DFT results

With PBEsol, we obtain for a (010) slab of monoclinic Ca2N2S in C2/c (3.9-Å-thick slab) an electron affinity (EA) of 2.97 eV.